Computed values

* LiPdAl2 (space group Fm-3m): r2SCAN meta-GGA calculated band-gap energy 0.00 eV
* La18Ni12O41 (space group Cm): r2SCAN+U compression modulus 144 GPa
* In6Cu6Sm (space group #71): r2SCAN meta-GGA V/N 17.6 Å^3/atom
* BaB2Se6 (space group #64), neutral vacant boron site, boron-rich environment: r2SCAN meta-GGA defect formation enthalpy ΔHf 2.08 eV
* Sc5Sb2Te (space group #62): r2SCAN+rVV10 magnetic moment per atom 0.00 μ_B/atom
* CdMg3S4 (space group #65): r2SCAN+rVV10 shear modulus G 52 GPa, elastic modulus 129 GPa
* Fe13Pt3 (space group Pm-3m): r2SCAN meta-GGA crystallographic density Dx 10.74 g cm⁻³, formation energy ΔEcp relative to the most competing phases 9 meV/atom, crystal binding energy relative to isolated atoms 5.02 eV atom⁻¹, Fermi-level density of states 0.46 per eV per atom
* Ca7Sr24GeO32 (space group #160): r2SCAN meta-GGA V/N 16.5 Å^3/atom